First-principles data

With PET-OMAD-S (machine-learned potential), we obtain for the (100) surface of YAuCuSi2 (space group I-4m2) (10.1 Å film) a surface energy per unit area of 1.44 J m-2.

With r²SCAN+rVV10, we obtain for PdCu4 (space group C2/m) a DOS near EF (about ±0.2 eV) of 0.301 states/eV per atom.

Calculations on the tetragonal Al₃Sc₅(100) surface (space group I4/mmm) (8.7 Å thick film) with DFT (LDA) yield an E_vac − EF of 3.53 eV.

With DFT-r2SCAN, we obtain for a Va_In× center (site 4 of 5) in trigonal In₅AgNi₂Pd₂ (space group P3m1) (supercell size: 30 atoms) an average outward displacement of the defect's nearest neighbors of -0.040 angstrom and a displacement d_max of the most displaced host atom of 0.295 angstrom.

Calculations on a N_O center (5-fold site) in tetragonal WCuBa₂O₆ (space group I4/mmm) (1 of 24 replaced) with DFT-r2SCAN yield a substitution energy of 5.07 eV.

With DFT-PBEsol, we obtain for a Sn_Nb center (6-fold site) in trigonal Nb₄Ba₅O₁₅ (space group P3̄m1) (1 of 4 replaced) a substitution energy of 6.04 eV.

With vdW-DF-C09, we obtain for the (010) surface of ZnSnPSb (space group Cc) (4.2 Å film) an E_vac − E_VBM of 4.95 eV.

With DFT-HSE06, we obtain for a Zn_Cu center in orthorhombic Cs₄Cu₂SbBi (space group Amm2) (1 of 8 replaced) (remark: doubtful: it includes the strain energy of another functional's geometry) a substitution energy of 0.56 eV.

With DFT-r2SCAN, we obtain for As substituting for Co in CoSn2 (space group I4/mcm) (1 in 8) a lattice parameter a of 6.370 angstrom, a c-axis lattice parameter of 5.578 angstrom, an average bond length at the dopant site (10 nearest neighbors) of 2.878 angstrom and a per-atom volume change ΔV/V0 of 4.717 %.

With DFT (LDA), we obtain for a slab model of the (001) surface of Al₃Mn₄ (roughly 10 Å in thickness, a {100} face of the cubic parent, outermost aluminum substituted with indium) a magnetization M of 0.00 μB per atom.

Calculations on a neutral Fe-on-Ni antisite (next to 4 B, 5 Fe and 6 Ni) in Fe5Ni3B4 (space group Amm2) (36-atom cell) with DFT-r2SCAN yield an average outward displacement of the defect's nearest neighbors of 0.004 angstrom and a displacement d_max of the most displaced host atom of 0.030 angstrom.

Calculations on an Alᵢ× center in orthorhombic Al₃Ir₂La (space group Cmcm) (24-atom supercell, referenced to the pure elements) with DFT-HSE06 (remark: doubtful: it includes the strain energy of another functional's geometry) yield a formation enthalpy of 1.84 eV.

Calculations on a Bi_Ta center in M-type gadolinium orthotantalate (1 of 4 replaced) with SevenNet-l3i5 (machine-learned potential) yield a substitution energy of 7.80 eV.

Calculations on an Ag_Zn× center (site 3 of 3) in tetragonal Zn₄AgCa₂Ge₃ (space group P4̄m2) (supercell size: 30 atoms) with DFT-HSE06 yield a DOS near EF (about ±0.4 eV) of 0.227 states/eV per atom.

With r²SCAN+D3(BJ), we obtain for monoclinic bismuth(III) bromide (space group P2₁/c) a lattice parameter a of 6.854 angstrom, a cell length b of 12.40 angstrom, a c-axis lattice parameter of 7.159 angstrom, a ρ of 5.219 g/cm^3, a mean NN distance of 2.875 angstrom and a β (conventional cell) of 110.2 °.

Calculations on tetragonal AuPd₄La₂Sb₃ (space group P4̄m2) with WC yield a DOS near EF (about ±0.4 eV) of 0.459 states/eV per atom.

Calculations on the tetragonal AlZn₂Pd₅(100) surface (space group I4/mmm) (6.0 Å thick film) with DFT-PBEsol (remark: doubtful) yield a DOS near EF (about ±0.2 eV) of 0.447 states/eV per atom.

With rMS-RPBEl, we obtain for the cubic AuPdLaCa(110) surface (space group F4̄3m) (10.2 Å thick film) a DOS near EF (about ±0.2 eV) of 0.791 states/eV per atom.

With DFT-HSE06, we obtain for Rb2CuAuI2Br4 (space group Fmmm) a formation enthalpy of -0.97 eV per atom.

Calculations on the tetragonal InPd₂La₂(100) surface (space group P4/mbm) (7.8 Å thick film) with DFT-r2SCAN yield a mean NN distance of 2.908 angstrom, a z_max − z_min of the slab's atomic positions of 6.375 angstrom and a shortest interatomic distance d_min of 2.822 angstrom.

Calculations on Br substituting for Se (site 5 of 5) in Hf2TiSSe5 (space group Cm) (1 in 15) with r²SCAN+D3(BJ) yield a lattice parameter a of 13.84 angstrom, a cell length b of 3.672 angstrom, a c-axis lattice parameter of 8.819 angstrom, an average bond length at the dopant site (3 nearest neighbors) of 2.776 angstrom and a per-atom volume change ΔV/V0 of 0.648 %.

With HISS, we obtain for the orthorhombic Al₄Ni₂ScCa(010) surface (space group Amm2) (8.0 Å thick film) a calculated band gap of 0.00 eV.

With MACE-MPA-0 (machine-learned potential), we obtain for tetragonal Cu₇Ag₂ (space group I4/mmm) an incompressibility of 115 GPa.

With DFT-r2SCAN, we obtain for W substituting for Hf in Hf6Zr2N (space group Fm-3m) (1 in 24) a lattice parameter a of 8.974 angstrom, a d_avg (doped site to nearest atom) of 2.159 angstrom and a per-atom volume change ΔV/V0 of -1.220 %.

With r²SCAN+D3(BJ), we obtain for a Sn_Al center (site 1 of 5) in tetragonal Al₅Ru₈Ti₃ (space group I4mm) (1 of 10 replaced) a DOS near EF (about ±0.4 eV) of 0.612 states/eV per atom.

Calculations on a freestanding sheet of orthorhombic InSbTe₃ (space group Pnma) (thickness of 3 layers) with r²SCAN+D3(BJ) yield an E_vac − E_VBM of 5.08 eV.

With DFT (LDA), we obtain for the trigonal Sn₂Cu₃Ni₆Sb(101̄0) surface (space group P3̄m1) (10.8 Å thick film) a DOS near EF (about ±0.2 eV) of 0.637 states/eV per atom.

Calculations on cubic CdMgGe (space group F4̄3m) with PET-OMat-S (machine-learned potential) yield a mixing enthalpy with respect to Fm3̄m Mg₂Ge and Fm3̄m Cd₂Ge of -9.613 meV/atom.

With DFT (LDA), we obtain for a (010) film of Ni5Si (about 11 Å thick, with Co for the outermost Ni) a DOS near EF (about ±0.2 eV) of 1.380 states/eV per atom, a near-EF spin polarization of -51.23 % and a largest atomic spin magnetic moment of 1.464 μB.

With DFT-PBEsol, we obtain for trigonal Mn₈WNb₃ (space group P3m1) a DOS near EF (about ±0.4 eV) of 1.419 states/eV per atom.

Calculations on tetragonal Al₅Fe (space group I4/mcm) with DFT-HSE06 yield a DOS near EF (about ±0.4 eV) of 0.425 states/eV per atom.

With MS0, we obtain for a Laᵢ× center in monoclinic Al₈La₃Sr (space group Cm) (36-atom supercell, referenced to the pure elements) (remark: doubtful: it includes the strain energy of another functional's geometry) a formation enthalpy of 4.88 eV.